Computed values

With r²SCAN+rVV10, we obtain for amorphous 59.9ZrO<sub>2</sub>–11.4Ta<sub>2</sub>O<sub>5</sub>–20.4TiO<sub>2</sub>–8.4Al<sub>2</sub>O<sub>3</sub> (mol%) (remark: a learned potential made the glass; this method failed its lab check; its conductivities tend to be low) a thermal conductivity (Allen-Feldman, 600 K) of 1.14 W/(m·K). Calculations on amorphous 59ZrO<sub>2</sub>–41HfO<sub>2</sub> (mol%) with r²SCAN+rVV10 (remark: a learned potential made the glass; this method failed its lab check; its conductivities tend to be low) yield a thermal conductivity (Allen-Feldman, 600 K) of 1.11 W/(m·K). Calculations on amorphous Ta59Nb22Zr10Ga9 oxide with r²SCAN+rVV10 (remark: a learned potential made the glass; this method failed its lab check; its conductivities tend to be low) yield a thermal conductivity (Allen-Feldman, 600 K) of 0.836 W/(m·K). Calculations on amorphous Sb<sub>35</sub>Te<sub>65</sub> with r²SCAN+rVV10 (remark: a learned potential made the glass; this method failed its lab check; its conductivities tend to be low) yield a thermal conductivity (Allen-Feldman, 600 K) of 0.165 W/(m·K).